Q: What does DFT (LDA) give for wurtzite ZnS doped with 16.7% Ca on the cation sites (stress-free, Zn40Ca8S48 SQS supercell, one configuration, monodomain) (remark: not checked against measurements; functionals disagree widely)?
A: The stress-form piezoelectric constant (e33) is 0.90 C/m2.

Q: What does HSE06 on HSE06+D3(BJ) geometries give for an Al atom (bonded to 5 O at 1.81 to 2.12 Å; 3.0 Å into the amorphous Al2O3 from the interface) in a stack of amorphous Al2O3 on the (001) surface of SnO (remark: one small model of the interface)?
A: The ground-state intrinsic atomic orbital (IAO) charge on the aluminum atom is 1.33 e.

Task: estimate the RPA+rSE@PBEsol//r2SCAN+rVV10 result for AlCl3 on mixed F/NH-terminated β-Si3N4(0001), 6.0 F and 6.0 NH per nm² (associative (non-dissociative) adsorption at 0.67 nm⁻²) (remark: not checked against measurements; counts from the monomer, though the vapour can be largely dimers).
Answer: adsorption energy, defined as E(adsorbate/surface) − E(surface) − E(free adsorbate) -0.98 eV

Task: estimate the transition-state theory on r2SCAN+rVV10 result for the reaction O-H* + HfCl4 → O-HfCl3* + HCl at a full inhibitor layer of aniline (bound by aniline + OH* → C6H6N* + H2O; 2.3 per nm²), less one molecule per cell, on hydroxylated monoclinic ZrO2(-111) facet bearing 4.5 bridging OH groups per square nanometer (1.33 nm² periodic slab, gas held at 10 Pa) (remark: not checked against measurements; from a constrained structure, not a true saddle; the separated products may be too high; the true top may be higher; with estimated vibrations).
Answer: log10 of the net turnover frequency in s⁻¹ at 150 °C, neglecting competing reactions 2.1, log10 of the net turnover frequency in s⁻¹ at 250 °C, neglecting competing reactions 3.9 and log10 of the net turnover frequency in s⁻¹ at 350 °C, neglecting competing reactions 4.1

Task: estimate the DD-PBE0 result for an interstitial O2 molecule in a-InGaO with In:Ga = 3:1 (at a site beside a void where it rests at charge 0 as a triplet O2 molecule, with O bonded to In at 2.57 Å, and O bonded to In at 2.47 Å) (remark: a learned potential made the glass; not checked against measurements, and a related check on crystals missed; one site in one model).
Answer: correlation energy U 0.24 eV

Task: estimate the r2SCAN on r2SCAN+rVV10 geometries result for a C atom (in C12H13Ru; bonded to 2 C and Ru, and to Ru of the surface) of reacted (benzene)(1,3-cyclohexadiene)ruthenium (split into C12H13Ru (on Al and Ru) and H (on Ru)) on bare RuAl (110) substrate (adsorbed at a surface density of 1.00 × 10¹⁴ per cm²) (remark: other products may be lower).
Answer: net Bader charge of the carbon atom in the ground state -0.26 e, Bader atomic charge q(C) in the core-hole final state, hole charge counted -1.12 e and extra electrons in the adsorbate's Bader volumes with the core hole relative to the ground state (overestimate of charge transfer) 0.91

Q: What does scalar-relativistic ωB97M-V give for a free pair of neutral sodium and tin atoms (lowest electronic state found, relative to the separated-atom limit) (remark: not checked against measurements; the basis may hold a barely bound electron too tightly)?
A: The energy relative to the separated atoms at R = 0.2 Å is 9927.6 eV.

Q: What does LAK on r2SCAN geometries give for an O atom (bonded to 2 In, 1 Ga and 1 Zn; 2.94 Å from the defect) at interstitial H (charge -1; as H on metal; nearest metals Zn at 1.7 Å, In at 2.1 Å, Zn at 2.3 Å, Ga at 2.6 Å and In at 3.2 Å) in a-InGaZnO (In:Ga:Zn = 1:1:2) (remark: such values missed their lab check; a learned potential made the glass; usually not the lowest form at this charge)?
A: The oxygen-17 quadrupolar coupling C_Q is 2.55 MHz.